DFT results

## amorphous HfO2 with a surface F density of 6.7 nm⁻², reaction [C6H7N]* + HfCl4 → [C6H7N]·HfCl4 at a full inhibitor layer of aniline (bound by aniline → aniline*; 3.3 per nm²), less one molecule per cell,, 1.19 nm² periodic slab, gas held at 10 Pa
transition-state theory on optB88-vdW//r2SCAN+rVV10 results
remark: not checked against measurements; one patch of a glass that a learned potential made; the slab has a lower form; with estimated vibrations
log10 k_fwd (k_fwd in s⁻¹, adsorbed reactant) at 250 °C: 3.6